First-principles data

the gas-phase reaction GeMe3(NCO) → GeMe3 + NCO was studied in ωB97M(2)//PBE0-D3(BJ) (remark: not checked against measurements), where its bond dissociation enthalpy (BDE) at 298 K equals 449.3 kJ/mol.
cubic SiC (3C, F-43m) with 3.7% of the carbon atoms replaced by bismuth (1.8×10²¹ cm⁻³) (periodic array of neutral dopants, at the undoped r2SCAN lattice, no spin-orbit coupling) was studied in DFT-r2SCAN (remark: the same calculation in HSE06 missed its lab check), where its calculated Δ(EC − EV) of the pristine host with the same density n of jellium-compensated electrons equals -0.016 eV, its m*e,opt of the undoped host at matched carrier density with jellium compensation equals 0.380 mₑ and its unscreened plasma energy Ep of the undoped host with an equal conduction-electron density on a uniform positive background equals 2.55 eV.
Within a mean-field microkinetic model on RPBE//rev-vdW-DF2 (worse than guessing on published processes), thermal ALD of Mo on Mo(110) using CpMo(CO)3H followed by CH3CH2I and then H2 (doses: 10 Pa for 2 s then 100 Pa for 10 s then 100 Pa for 10 s, with 5 s purges) (remark: this model missed its lab check; the model has no sink for the precursor's carbon, so any that stays limits growth; self-limited growth, with solid C favoured; the precursor alone deposits more if its residues can form a compound) is found to have a net Mo deposition per ALD cycle at 300 °C of 0.91 atoms/nm².
Within HSE06 on r²SCAN geometries, an O atom (bonded to 1 In and 2 Ga; 3.71 Å from the defect) at interstitial H (charge +1; as a hydroxyl; nearest metals Ga at 2.4 Å, Ga at 2.5 Å, Ga at 2.8 Å, Ga at 2.8 Å and In at 3.2 Å) in amorphous In-Ga-Zn oxide (In:Ga:Zn = 2:3:1) (remark: such values missed their lab check; a learned potential made the glass) is found to have a ¹⁷O quadrupole coupling constant (C_Q) of 5.43 MHz.
The etch step (*O)2Si(OH)2 + H2O(g) → (*O)Si(OH)3 + *OH (H2O breaking the Si-O back bond, with a neighbouring group of the surface as the proton's relay; once the site has reacted with 1 H2O) on a-SiO2 surface with OH coverage of 4.1 nm⁻² (at the Si that starts bonded to O at 1.61, O at 1.63, O at 1.63 and O at 1.63 Å, whose 1.63 Å bond breaks, 1.45 nm² cell) was studied in transition-state theory on HSE06-D3(BJ)//r²SCAN+rVV10 (remark: r2SCAN+rVV10 missed its lab check on barriers; one patch of a glass that a learned potential made; one site of one small amorphous model; the surface is metastable, as it has a lower form), where its log10 reaction rate (s⁻¹ per free site, from gas, 1 Torr, 250 °C) equals -10.8, its log10 reaction rate (s⁻¹ per free site, from gas, 1 Torr, 600 °C) equals -6.0, its log10 of the rate constant in s⁻¹ for reaction from the adsorbed state at 25 °C equals -19.8, its log10 of the rate constant in s⁻¹ for reaction from the adsorbed state at 250 °C equals -6.4 and its log10 of the rate constant in s⁻¹ for reaction from the adsorbed state at 600 °C equals 0.6.
Within HSE06 on r²SCAN geometries, an In atom (bonded to 6 O at 2.12 to 2.28 Å) in a-InGaZnO4 at a low density of 5.53 g/cm³ (defect-free, quenched sample 2) (remark: such values missed their lab check, which had only other elements; a learned potential made the glass) is found to have a quadrupole coupling constant C_Q of ¹¹⁵In of -130 MHz.
Within transition-state theory on r²SCAN+rVV10, the reaction SiMe3Cl → SiMe3* + Cl* (SiMe3Cl = chlorotrimethylsilane) on bare Cu(111) slab (0.88 nm² cell, gas at 10 Pa) (remark: this method missed its lab check on sticking probabilities; the product can fall back, so it assumes a further step that takes 1 s) is found to have a log10 of the site-normalized net reaction rate in s⁻¹ at 150 °C, with competing channels neglected of -4.7, a log10 of the site-normalized net reaction rate in s⁻¹ at 250 °C, with competing channels neglected of -3.7, a log10 of the site-normalized net reaction rate in s⁻¹ at 350 °C, with competing channels neglected of -4.3 and a log10 of the site-normalized net reaction rate in s⁻¹ at 450 °C, with competing channels neglected of -5.3.
Within optB88-vdW//rev-vdW-DF2, the dissociation of adsorbed CH3CN into adsorbed CH2CN and H on Ni(111) (remark: the same calculation in rev-vdW-DF2 missed its lab check) is found to have a transition-state energy relative to the adsorbed reactant of 1.03 eV and an energy of the activated complex relative to the reactant in the gas phase of -0.43 eV.